{"formula": "Cs2RbCoH6", "sg": "Fm-3m, #225", "xc": "DFT-r2SCAN", "ΔHf [eV per atom]": -0.3}